Formula & Symmetry & System & Method & Remark & Result \\
\hline
4H-SiC & - & Co at an interstitial site ($\mathrm{Co_{i}}$), 4H polytype, charge 0, spin 1/2, about Cs symmetry, nucleus: C with 4 Si at 1.84 to 1.97 Å and 1 Co at 2.03 Å, 2.03 Å from the atom with the most spin & r²SCAN on HSE06 geometries & this charge is never the stable one; in a test radical the isotropic part was over 25% off the all-electron value & isotropic ¹³C hyperfine coupling a 6.58 MHz; axial ¹³C hyperfine coupling b (A∥ = a + 2b) -2.40 MHz \\
C & Fd-3m & Al on C's site, charge 0, spin 1/2, about C3v symmetry, nucleus: C with 4 C at 1.53 to 1.55 Å, 2.34 Å from the atom with the most spin, mean of 3 alike & r²SCAN on HSE06 geometries & in a test radical the isotropic part was over 25% off the all-electron value & isotropic ¹³C hyperfine coupling a 18.7 MHz; axial ¹³C hyperfine coupling b (A∥ = a + 2b) 5.60 MHz \\
alpha-Al$_{2}$O$_{3}$ & R$\bar{3}$c, No. 167 & H-C pair ($\mathrm{H_{i}}$–$\mathrm{C_{Al}}$), charge +1, spin 1/2, about C1 symmetry, nucleus: C with 3 O at 1.38 to 1.40 Å, part of the defect and with the most spin & DD-PBE0 on HSE06 geometries & this charge is never the stable one & isotropic ¹³C hyperfine coupling a 433 MHz; axial ¹³C hyperfine coupling b (A∥ = a + 2b) 79.6 MHz; net spin on the atom (in its Voronoi cell) 0.679 electrons \\
quartz (SiO$_{2}$) & P3$_{2}$21, No. 154 & vacancy-C pair ($\mathrm{V_{O}}$–$\mathrm{C_{Si}}$), charge -1, spin 1/2, about C1 symmetry, nucleus: C with 2 O at 1.35 to 1.38 Å and 1 Si at 1.87 Å, part of the defect and with the most spin & DD-PBE0 on HSE06 geometries & - & isotropic ¹³C hyperfine coupling a 116 MHz; axial ¹³C hyperfine coupling b (A∥ = a + 2b) 76.4 MHz; net spin on the atom (in its Voronoi cell) 0.716 electrons \\
diamond cubic Si & Fd-3m & C on Si's site next to interstitial Co, charge 0, spin 1/2, about C2v symmetry, nucleus: C with 4 Si at 1.97 to 1.99 Å, part of the defect, 3.12 Å from the atom with the most spin & DD-PBE0 on HSE06 geometries & - & isotropic ¹³C hyperfine coupling a -30.3 MHz; axial ¹³C hyperfine coupling b (A∥ = a + 2b) 0.25 MHz; net spin on the atom (in its Voronoi cell) -0.016 electrons \\
Si2N2O & Cmc21 & C on N's site next to C on N's site, charge +1, spin 1/2, about C1 symmetry, nucleus: C with 3 Si at 1.82 to 1.87 Å, part of the defect and with the most spin & PBEsol on HSE06 geometries & this charge is never the stable one & isotropic ¹³C hyperfine coupling a 38.9 MHz; axial ¹³C hyperfine coupling b (A∥ = a + 2b) 48.2 MHz; net spin on the atom (in its Voronoi cell) 0.559 electrons \\